Calculated properties

Crystal  Space group  Case  Theory  Remark  Result
zinc-blende GaAs  -  V_As-B_Ga complex, charge 0, spin 1/2, about Cs symmetry, nucleus: Ga with 4 As at 2.45 to 2.49 Å, 3.92 Å from the atom with the most spin, mean of 2 alike  hybrid DFT (HSE06)  this charge is never the stable one  Voronoi spin population of the atom 0.006 electrons; l = 0 projected spin population in the atom's PAW sphere 0.003 electrons; spin-up minus spin-down p occupation in the atom's PAW sphere 0.003 electrons
β-phase ZrF4(-111)  -  reaction Zr(NMe2)3* + F* → Zr vacancy + ZrF(NMe2)3(g) at a top Zr atom (originally bonded to 6 F), 1.80 nm² supercell  r2SCAN+rVV10  not checked against measurements; a state may be metastable  desorption energy (E_des) of the etch product 2.79 eV
AlAs:Be (F-43m, N_Be = 6.8×10²⁰ cm⁻³, 3.12% of Al sites)  -  non-SOC calculation, ordered array of neutral impurities, host at its undoped r2SCAN lattice constants  LAK on r2SCAN geometries  not checked against measurements  cell volume times rms matrix element of the dopant potential between valence states separated by 0.55 Å⁻¹ and lying 0.17 eV from the band edge 30 eV Å³
(Y + Sb)-doped rutile TiO2 (16-f.u. cell, Ti sites substituted with 1 Y and 1 Sb)  -  space group Cm, lowest-energy configuration sampled, fully relaxed at zero pressure, a ≤ b in the parent rutile frame  PBEsol on r2SCAN+rVV10 geometries  this method missed its lab check; the rutile cell can't hold a distortion that may lower it  electronic contribution to the permittivity along a 6.76; optical dielectric constant along the b axis 6.76; ε∞ (E ∥ c) 7.91
a-In–Ga–Zn–O with cation ratio In:Ga:Zn = 4:1:1  -  Zn atom (bonded to 4 O at 1.85 to 2.03 Å), defect-free, melt-quenched sample 7  DFT (r2SCAN)  such values missed their lab check; a learned potential made the glass  zinc-67 quadrupolar coupling C_Q -26.7 MHz; asymmetry parameter η of the electric field gradient tensor 0.33
amorphous Ga-Zn oxide (Ga:Zn = 1:2)  -  Zn atom (bonded to 4 O; 2.48 Å from the defect) at interstitial H (charge +1; as a hydroxyl; nearest metals Zn at 2.5 Å, Ga at 2.5 Å, Zn at 2.6 Å, Zn at 2.9 Å and Zn at 3.1 Å)  LAK on r2SCAN geometries  such values missed their lab check; a learned potential made the glass  zinc-67 quadrupolar coupling C_Q 29.5 MHz
the reaction SiCl4* → SiCl3* + Cl* on Si-terminated tetragonal WSi2(112) precovered with 12.1 O per nm²  -  1.24 nm² cell  RPBE//rev-vdW-DF2  the surface itself rearranges; the barrier may be too high, as the path starts above the reactants' lowest state; the layer rearranges into a higher form than its reference, and a lower one may exist; may include a further rebuilding of the surface; the barrier may be too low, as DFT didn't follow the whole path; the reactant is unbound in this method, so this means little  ETS − EIS, with the adsorbed reactant as initial state 2.36 eV
ZnInGaO4 (zinc indium gallium oxide)  R3m  Ba_In  DD-RSH-CAM  -  Ba displacement from the ideal lattice site, charge state +1 0.45 angstrom
zinc-blende GaP  F-43m  Pd_Ga, charge 0, spin 3/2, about Td symmetry, nucleus: Ga with 4 P at 2.36 to 2.37 Å, 3.84 Å from the atom with the most spin, mean of 12 alike  hybrid DFT (HSE06)  the ground state is unsure; the isotropic part lacks core polarization  ⁶⁹Ga isotropic hyperfine coupling 5.03 MHz; Ga-69 dipolar hyperfine constant A_dip (A∥ = A_iso + 2A_dip) 1.79 MHz
a-In–Ga–Zn–O with cation ratio In:Ga:Zn = 1:2:1  -  Ga atom (bonded to 5 O at 1.86 to 2.08 Å), defect-free, melt-quenched sample 5  HSE06 on r2SCAN geometries  such values missed their lab check; a learned potential made the glass  ⁷¹Ga quadrupole coupling constant (C_Q) -16.3 MHz
amorphous Ta2O5 bearing 4.7 OH groups per square nanometer  -  C atom (bonded to 3 H and O) of intact adsorbed MeOH, surface coverage 0.79 nm⁻²  PBEsol ΔSCF on r2SCAN+rVV10 geometries  its lab check passed, but had no case like this; one small patch, and a learned potential made the glass; the surface is metastable, as it has a lower form  C 1s core-level binding energy (CLBE, from the surface's pre-adsorption vacuum level, aligned to one measured peak) 291.50 eV
SiO2(101) surface in the α-cristobalite phase with a silanol number of 4.9 OH/nm² (single silanols)  -  etch step (*O)SiF2(CH3) + H2O(g) → *OH + SiF2(CH3)(OH)(g) (H2O breaking the last Si-O back bond), cell area 1.63 nm²  r2SCAN+rVV10  -  vibrational zero-point correction to ΔE‡ with respect to the pre-reaction adsorption complex -0.06 eV; vibrational zero-point correction to the saddle-point energy relative to the infinitely separated reactants 0.03 eV; ZPE correction to the reactant adsorption energy 0.09 eV; zero-point vibrational energy (ZPVE) correction to the reaction energy, with reactants and products at infinite separation 0.04 eV
normal Si-O bond close to the Si(001)/Si4O5N2 interface  -  1.4 Å into the amorphous Si4O5N2 from interface 1, total charge 0, reaction: among the atoms of Si-O + H2O, a step that breaks O-H and forms Si-O and O-H  RPBE  one path at one site in one model; not checked against measurements  initial-state energy relative to the isolated neutral site and gas-phase H2O 0.08 eV; ΔEFS vs. neutral site + H2O(g) 1.42 eV
a-GeO2  -  reaction Ge-O + CH3OH → Ge-OCH3 + H-O of one molecule with one Ge-O bond, at the TS of a reactive Ge–O bond of 1.77 Å, one chosen for a low product, attacked Ge bound to 4 O, leaving O bound to 2 Ge, angle 111° to the bond  r2SCAN+rVV10  a learned potential made the glass; other bonds change too; the attacked bond doesn't fully break  Bader atomic charge Q of the attacked germanium centre 2.54 e; partial charge (Bader) on the leaving O -1.24 e; Bader charge of the molecule-derived O -1.21 e; Bader effective charge of the H atom that undergoes transfer 0.66 e
tetragonal (P42/nmc) HfO2 with Ba on 6.25% of the cation sites and W on 6.25% of the cation sites  -  stress-free, one quasi-random Hf28Ba2W2O64 cell  hybrid DFT (HSE06)  the same calculation in r2SCAN+rVV10 missed its lab check; the tetragonal cell is distorted, and is tetragonal only on average  εr^S (static, mean) 32.5; lowest principal static κ at fixed strain 22.5; intermediate principal component of the static permittivity tensor (clamped) 36.2; ε_max^S (static, largest principal value) 38.9
a Si vacancy with added 3 H near the interface of SiO2 on the polar faces of 4H-SiC  -  0.7 Å into the 4H-SiC from interface 1, the Si face, (0001), of 4H-SiC against SiO2  DFT (r2SCAN)  one site in one model; one charge is only metastable; the passivant doesn't stay bonded at the defect; the defect moves or rebonds away from this site; includes a wider rearrangement of the stack; its rebonding leaves an atom further out short of a bond; its depth differs with its charge; the same calculation in HSE06 missed its lab check  ε(+4/+1) − E_VBM, 4H-SiC -0.63 eV; ε(+3/+1) − E_VBM, 4H-SiC -1.35 eV